r2SCAN+rVV10 gives a surface Cl atom (bonded to Hf of the adsorbate; level with the adsorbate-free surface's top heavy atom) beside reacted Hf(NMe2)4 (turned into C8H24ClHfN4 (with Cl from the slab, on Si)) on Si0.5Ge0.5(100)-(2×1):Cl with one Cl per dimer atom (coverage 0.82 per nm²) (remark: one random arrangement of the alloy; other products may be lower) a bond length Cl-Hf (to the adsorbate) of 2.53 Å. r2SCAN+rVV10 predicts that a Cl atom (bonded to Hf of the surface) of reacted SiMe2Cl2 (split into C2H6ClSi (on O) and Cl (on Hf)) on am-HfO2 with a surface OH concentration of 6.7 per nm² (coverage 0.84 per nm²) (remark: one small patch, and a learned potential made the glass; other products may be lower) has a bond length Cl-Hf (to the surface) of 2.53 Å and a height above the adsorbate-free surface's top heavy atom of 0.8 Å. r2SCAN+rVV10 predicts that a Cl atom (in Cl3Hf; bonded to Hf; one of 3 alike) of the adsorbed product of the step C-H* + HfCl4 → C-HfCl3* + HCl on diamond(111), with one H on each top C atom (coverage 1.14 per nm²) (remark: the product may have lower forms) has a bond length Cl-Hf of 2.32 Å and a height above the adsorbate-free surface's top heavy atom of 3.4 Å.